Calculated properties

## Ga5CuPd6 (space group P2/m)
r2SCAN results
Im ε_inter at ħω = 3 eV: 7.7
Im ε_inter at ħω = 5 eV: 6.7

## Au8In2Al (space group Immm)
r2SCAN results
Im ε_inter at ħω = 0.5 eV: 65
Im ε_inter at ħω = 0.75 eV: 40
Im ε_inter at ħω = 1 eV: 37
Im ε_inter at ħω = 1.25 eV: 22
Im ε_inter at ħω = 1.5 eV: 24
Im ε_inter at ħω = 2 eV: 17

## ZnNi3Si5 (space group C2/c)
r2SCAN results
Im ε_inter at ħω = 3 eV: 21
Im ε_inter at ħω = 5 eV: 11

## Hf2ScYP4 (space group P2/m)
r2SCAN results
Im ε_inter at ħω = 3 eV: 11
Im ε_inter at ħω = 5 eV: 9.7